formula & space group & functional & remark & result \\
\hline
Si(111)/RbErO2(10-14) heterostructure & - & r2SCAN+rVV10 with HSE06 band edges & 4f levels left out & VBM of Si relative to RbErO2 2.25 eV; CBM of Si relative to RbErO2 -1.73 eV \\
KHoS2(0001) deposited on NaHoS2(0001) & - & r2SCAN+rVV10 & - & interfacial work of separation 1.35 J/m2; minimum distance across the interface d_min 2.99 angstrom; interfacial dipole shift -1.54 eV \\
Ir(111) in contact with α-cristobalite-structured SiO2(001) & - & r2SCAN+rVV10 & - & interface distance d_int 1.89 angstrom \\
P21/c Mg3P2O8(011) on R-3c InF3(01-12) & - & r2SCAN+rVV10 & - & interfacial work of separation 1.16 J/m2; minimum distance across the interface d_min 1.90 angstrom; interfacial dipole shift 1.07 eV \\
Nb2GaC(0001) deposited on TiSi2(010) [Fddd], fit 2 & - & r2SCAN+rVV10 & - & interfacial work of separation 4.21 J/m2; minimum distance across the interface d_min 2.52 angstrom; V_CPD 0.390 eV \\
WP2(010) deposited on body-centered cubic W(100) & - & r2SCAN+rVV10 & - & interfacial work of separation 4.64 J/m2; minimum distance across the interface d_min 2.40 angstrom; V_CPD 0.837 eV \\
LiZnP(110)/CaGeN2(001) heterostructure & - & r2SCAN+rVV10 with HSE06 band edges & - & VBM of LiZnP relative to CaGeN2 1.17 eV; CBM of LiZnP relative to CaGeN2 -0.986 eV \\
Pm-3m TbZn(100) on Im-3m W(110), fit 4 & - & r2SCAN+rVV10 & - & interfacial work of separation 3.74 J/m2; minimum distance across the interface d_min 2.48 angstrom; V_CPD -0.650 eV \\
F-43m BAs(110) on I4/mmm Ca4Bi2O(001), fit 2 & - & r2SCAN+rVV10 with HSE06 band edges & - & VBM of BAs relative to Ca4Bi2O -0.807 eV; CBM of BAs relative to Ca4Bi2O 0.0244 eV \\
Mg(0001) deposited on Au(111) & - & r2SCAN+rVV10 & - & interfacial work of separation 2.47 J/m2; minimum distance across the interface d_min 2.59 angstrom; V_CPD -1.36 eV \\
LaS(100) deposited on hexagonal BN(0001) & - & r2SCAN+rVV10 with HSE06 band edges & this method failed a lab check: a barrier's change between two metals on one substrate & electron injection barrier 0.687 eV; hole injection barrier 4.83 eV \\
Pd(100) contact to ML InSe & - & r2SCAN+rVV10 & - & ideal work of separation (unrelaxed) 1.38 J/m2; vertical distance between the monolayer and the surface 2.12 angstrom; contact work function 5.15 eV; sheet-induced vacuum level shift -0.410 eV \\
junction between K0.5Ag0.5NbO3 and LaScO3, strained to PbTiO3 (001) & - & a dielectric-dependent hybrid+SOC & this method failed a lab check: barrier for electrons & CBM of LaScO3 relative to K0.5Ag0.5NbO3 3.13 eV \\
junction between PbZrO3 and Ba0.5Pb0.5ZrO3, strained to Ba0.5Pb0.5ZrO3 (001) & - & a dielectric-dependent hybrid+SOC & this method failed a lab check: barrier for electrons & CBM of Ba0.5Pb0.5ZrO3 relative to PbZrO3 0.800 eV \\
MgAl2O4(110) deposited on Ba2MgWO6(110) & - & r2SCAN+rVV10 & - & interfacial work of separation 1.42 J/m2; minimum distance across the interface d_min 1.97 angstrom; interfacial dipole shift 1.16 eV \\
ZnTe(110) with an IrO2 overlayer & - & r2SCAN with HSE06 band edges & this method failed a lab check: a barrier's change between two contacts on one III–V crystal; this method failed a lab check: a barrier's change between two nitrides or other such compounds on Si or Ge & electron injection barrier 1.72 eV; hole injection barrier 0.242 eV \\
TaSe3(001) deposited on LaBO3(101) & - & r2SCAN+rVV10 with HSE06 band edges & this method failed a lab check: a barrier's change between two metals on one substrate & electron injection barrier 5.43 eV; hole injection barrier 1.30 eV \\
Fm-3m Rb2O(111) on Pnma Sb2Se3(100) & - & r2SCAN+rVV10 with HSE06 band edges & - & VBM of Rb2O relative to Sb2Se3 0.605 eV; CBM of Rb2O relative to Sb2Se3 2.01 eV \\
monolayer Bi2Te2S stacked on monolayer InSe & - & r2SCAN+rVV10 & - & interlayer binding energy 12.7 meV Å⁻²; vertical distance between the layers 3.53 angstrom; dipole-induced potential step at the interface -0.0394 eV \\
intermetallic Mn3FeCo4 & #123 & r2SCAN & - & V/N 11.5 Å3/atom \\
CoPt(101) deposited on Na2Te(111) & - & r2SCAN+rVV10 & - & minimum distance across the interface d_min 2.83 angstrom; interfacial dipole shift 3.28 eV \\
Ir3Si(101) deposited on GdAlO3(110) & - & r2SCAN+rVV10 & this method failed a lab check: work of separation & interfacial work of separation 1.74 J/m2 \\
NiSi2 on CdTe(110) & - & r2SCAN with HSE06 band edges & this method failed a lab check: a barrier's change between two contacts on one III–V crystal; this method failed a lab check: a barrier's change between two nitrides or other such compounds on Si or Ge & electron injection barrier 0.369 eV; hole injection barrier 0.875 eV \\
BaMoO4(112) deposited on tetragonal PbTiO3(100), fit 2 & - & r2SCAN+rVV10 & - & interfacial work of separation 1.06 J/m2; minimum distance across the interface d_min 2.00 angstrom; interfacial dipole shift -0.344 eV \\